Calculated properties

Crystal; Space group; Case; Theory; Theoretical largest energy gap near the Fermi level [eV]; Theoretical energy gap between occupied and unoccupied states [eV]
Ga2Al3P5; C2; -; PBEsol+D3(BJ); 1.473; 1.473
mercuric selenide (HgSe); -; 2D form; HSE03; 1.618; 1.618
rhombohedral Na₆P₂SbSe₇; R3m, #160; far configuration; SOGGA11; 0.605; 0.000
monoclinic yttrium scandium nitride YSc₄N₅; C2/m, #12; neutral yttrium on the scandium site (YSc) (site 2 of 2), calculated in a cell of 30 atoms; PBE0; 1.653; 1.653